crystal & symmetry & case & functional & remark & result \\
\hline
NaH (100) [Fm-3m]/Ag2SiS3 (001) [P21/c] junction & - & - & r2SCAN+rVV10 & - & work of separation 0.550 J m⁻²; closest atomic contact across the interface 1.79 Å; interface dipole potential step ΔV -1.10 eV \\
HfO2 (010) [Pbca] grown on BaSe3 (001) [P-421m] & - & - & r2SCAN+rVV10 with HSE06 band edges & - & valence band step from BaSe3 to HfO2 -2.22 eV; conduction band step from BaSe3 to HfO2 1.93 eV \\
Rh2P (110) [Fm-3m]/LaAsTe (100) [Pnma] stack & - & - & r2SCAN+rVV10 with HSE06 band edges & this method failed a lab check: a barrier's change between two metals on one substrate & electron injection barrier 0.240 eV; hole injection barrier 0.215 eV \\
monoclinic Cd3Te2S & Cc, #9 & partner: Ag(001) & r2SCAN+rVV10 & - & adhesion energy per unit area on Ag(001) calculated with r2SCAN+rVV10 0.89 J m⁻²; r2SCAN+rVV10 wetting ratio with Ag(001) 0.35 \\